First-principles data

crystal  symmetry  system  functional  result  experiment
ordered Hg0.4Cd0.6S0.6Te0.4  R3m  -  DFT (r2SCAN)  density 6.176 g/cm³; mean distance to the nearest neighbour 2.605 Å; lattice constant a 4.354 Å; lattice constant c 53.54 Å; mean distance from the Hg site to its 4 nearest neighbours 2.700 Å  -
silver tetracyanoborate  P-43m  -1.6% biaxial strain in the (001) plane  hybrid DFT (HSE06)  density 1.922 g/cm³; mean distance to the nearest neighbour 1.306 Å; shortest distance from N to its first shell of neighbours 1.151 Å; longest distance from N to its first shell of neighbours 1.151 Å; strain normal to the (001) plane 2.770 %  unstrained AgBC4N4 (cubic, P-43m): density 1.964 g/cm³ (X-ray density)
SnHg2STeSe  Cmcm  -  DFT (r2SCAN)  density 8.178 g/cm³; mean distance to the nearest neighbour 2.844 Å; lattice constant a 5.809 Å; lattice constant b 18.30 Å; lattice constant c 5.797 Å; mean distance from the Hg site to its 6 nearest neighbours 2.963 Å  -
SrCaNI  P63mc  -  hybrid DFT (HSE06)  density 4.489 g/cm³; mean distance to the nearest neighbour 2.753 Å; lattice constant a 3.899 Å; lattice constant c 15.09 Å; shortest distance from Ca to another atom 2.540 Å  -
Co6BPb2  P-62m  -  DFT-PBEsol  density 11.07 g/cm³; mean distance to the nearest neighbour 2.261 Å; lattice constant a 6.697 Å; lattice constant c 3.009 Å; mean distance from the Pb site to its 11 nearest neighbours 2.762 Å  -
PtPu  Pm-3m  -  DFT-PBEsol  density 17.71 g/cm³; mean distance to the nearest neighbour 2.990 Å; lattice constant a 3.453 Å; shortest distance from Pt to another atom 2.990 Å  -
RbVOCl4  C2  -  r2SCAN+D3(BJ)  density 2.892 g/cm³; mean distance to the nearest neighbour 2.219 Å; lattice constant a 11.18 Å; β of the conventional cell 109.7 °; mean distance from the Cl site to its first shell of neighbours 2.265 Å  -
face-centered cubic rhodium  -  +1% biaxial strain in the (110) plane  DFT (r2SCAN)  density 12.28 g/cm³; mean distance to the nearest neighbour 2.672 Å; shortest distance from Rh to its first shell of neighbours 2.672 Å; longest distance from Rh to its first shell of neighbours 2.714 Å; strain normal to the (110) plane -0.558 %  unstrained Rh (fcc, Fm-3m): density 12420 kg/m³
Bi2Ag2CuFr3  C2/m  -  hybrid DFT (HSE06)  density 6.949 g/cm³; mean distance to the nearest neighbour 3.205 Å; lattice constant a 12.03 Å; lattice constant b 6.924 Å; lattice constant c 8.909 Å; β of the conventional cell 118.4 °  -
Sn5CdFe  Ama2  -  DFT (r2SCAN)  density 7.535 g/cm³; mean distance to the nearest neighbour 2.651 Å; lattice constant a 6.686 Å; lattice constant b 9.547 Å; lattice constant c 10.52 Å; mean distance from the Sn site to its 11 nearest neighbours 3.236 Å  -
changchengite (BiIrS)  -  -1.2% uniaxial strain along [001]  hybrid DFT (HSE06)  density 12.49 g/cm³; mean distance to the nearest neighbour 2.490 Å; shortest distance from S to its first shell of neighbours 2.431 Å; longest distance from S to its first shell of neighbours 2.607 Å; mean transverse strain 0.244 %  unstrained BiIrS (pyrite type, P213): density 12.41 g/cm³ (298 K, ordered, X-ray density)
ordered Sn0.5Ge0.5S2  P-42c  -  DFT-PBEsol  density 3.584 g/cm³; mean distance to the nearest neighbour 2.265 Å; lattice constant a 5.613 Å; lattice constant c 9.400 Å; mean distance from the S site to its 2 nearest neighbours 2.328 Å  -